Calculated properties

- slab model of the orthorhombic Pca21 ZrO$_{2}$ (100) surface (free-standing, 6 cation layers), polar axis c, 1×2 cell, bare, doped with 1 La for Zr and 1 interstitial H per 51 Å² cell, dopants in the outermost cation layer: one-shot HSE06 on r2SCAN+rVV10 orbitals and geometries (remark: the same calculation in r2SCAN+rVV10 missed its lab check; the doped film is only metastable) E$_{seg}$ vs. slab center (negative favors segregation) -2.352 eV per La